Calculated properties

interface between BaSn and a-SiO2 | r²SCAN with HSE06 band edges (remark: a learned potential made the glass; doubtful) | hole barrier 6.38 eV
GaN/a-B2O3 interface | r²SCAN with hybrid band edges (remark: a learned potential made the glass) | hole barrier 2.54 eV
Ir3Be on amorphous HfSiO4 | r²SCAN with HSE06 band edges (remark: a learned potential made the glass; doubtful) | hole barrier 3.89 eV
interface between InIr and a-Al2O3 | r²SCAN with HSE06 band edges (remark: a learned potential made the glass; doubtful) | hole barrier 4.14 eV
OsTi on amorphous HfSiO4 | r²SCAN with HSE06 band edges (remark: a learned potential made the glass; doubtful) | hole barrier 4.76 eV
4H-SiC/a-Zr0.6Ca0.4O1.6 interface | r²SCAN with hybrid band edges (remark: a learned potential made the glass) | hole barrier 2.33 eV
interface between Au3Hf and a-ZrO2 | r²SCAN with HSE06 band edges (remark: a learned potential made the glass; doubtful) | hole barrier 3.83 eV
interface between SnTi and a-Al2O3 | r²SCAN with HSE06 band edges (remark: a learned potential made the glass; doubtful) | hole barrier 4.27 eV
interface between FeIr and a-Al2O3 | r²SCAN with HSE06 band edges (remark: a learned potential made the glass; doubtful) | hole barrier 3.57 eV
monolayer BiOCl on HfN(100) | r²SCAN+rVV10 with HSE06 band edges (remark: this method failed a lab check: a barrier's change between two contacts, against spectra) | hole barrier 4.34 eV